Cd4HgS5 (I-4m2) was studied in PET-OMat-S (machine-learned potential), where its E_f equals -0.5 eV/atom. Mg4RhAu (P4/mmm) was studied in GGA-PBEsol, where its volume equals 18 Å³/atom. Within GGA-PBEsol, Al₃PtLu₂ (R-3m, No. 166) (remark: without LO-TO splitting) is found to have a highest-frequency Γ mode without LO–TO splitting of 412 cm-1. CsPbI₃ (cesium lead iodide) (I4/mcm, No. 140) was studied in HSE, where its lattice parameter a equals 8.790 Å, its c-axis length equals 12.88 Å, its density ρ equals 4.809 g/cm³ and its mean nearest-neighbour distance equals 3.362 Å. Within HSE, Al4P3As (R3m) (-1.5% biaxial strain in the (0001) plane) is found to have a calculated energy gap of 1.9 eV. Ga4PAs3 (Pmm2) was studied in GGA-PBEsol, where its volume equals 22 Å³/atom. NaO (sodium peroxide) (P6₃/mmc, No. 194) (at 4.5 GPa) was studied in LC-ωPBE, where its calculated E_g (direct) equals 10.06 eV. Within r2SCAN+D3(BJ), HfHgLaP₃ (P2₁/m, No. 11) (on the lattice of LaHgHfAs3) is found to have an average DOS within approximately ±0.4 eV of the Fermi level of 0.166 states/eV per atom. Nb₄Ta₃ (I4/mmm, No. 139) (-2.4% biaxial strain in the (001) plane) was studied in r²SCAN (remark: without LO-TO splitting), where its highest-frequency Γ mode without LO–TO splitting equals 209 cm-1. Within vdW-DF3-opt1, Cu₂MgSiSe₄ (Pmn2₁, No. 31) is found to have a calculated E_g (direct) of 0.811 eV. TiNi2 (Cmcm) (+2% uniaxial strain along [010], other dimensions held) was studied in r²SCAN (remark: doubtful: the average over energy may be far from the value at the Fermi level itself, and can even change the other way), where its average DOS within approximately ±0.2 eV of the Fermi level equals 0.868 states/eV per atom. Within r2SCAN+D3(BJ), AuC₂N₃ (Cmcm, No. 63) (-2.4% biaxial strain in the (001) plane) is found to have a calculated E_g (direct) of 2.250 eV.